Mg4Bi2N in I4/mmm, (100) surface, 10.9 Å film
functional: LDA
workfunction: 4.05 eV

hexagonal palladium silicide, Re-for-Si substitution (Re_Si) (site 2 of 2), 5.56% Re
functional: r2SCAN
density of states within about 0.4 eV of the Fermi energy: 0.250 states/eV per atom

Li2NaSb in No. 225
functional: PET-MAD-S 1.6 (machine-learned potential)
ΔH_f: -0.71 eV/atom

Ga8TeSe7 in P1, Cl substituting for Se (site 3 of 7), 1 in 14
functional: r2SCAN+D3(BJ)
a-axis lattice constant: 3.809 Å
length of lattice vector b: 6.574 Å
unit-cell parameter c: 16.62 Å
relative change in volume per atom: 0.003 %

Fe2CoB2 in P4/mbm
functional: PBEsol
ΔH_f: -0.34 eV/atom

Pt5CoW2 in No. 38
functional: LAK
density of states within about 0.4 eV of the Fermi energy: 0.690 states/eV per atom

TlWOBr4 in No. 12, neutral missing Br atom (v_Br) (site 1 of 2), 28-atom cell
functional: r2SCAN
density of states within about 0.4 eV of the Fermi energy: 0.578 states/eV per atom

Ni2TiHf(010) surface in No. 11, 7.9 Å film
functional: HSE06
density of states within about 0.2 eV of the Fermi energy: 0.557 states/eV per atom